First-principles data

Task: estimate the RPBE on r²SCAN geometries result for Sn diffusion via vacancies in CMo [P-6m2] (substituting for C, as a complex with a vacant C site) (remark: the same calculation in r2SCAN missed its lab check; an upper bound).
Answer: diffusion activation energy at constant vacancy concentration 2.32 eV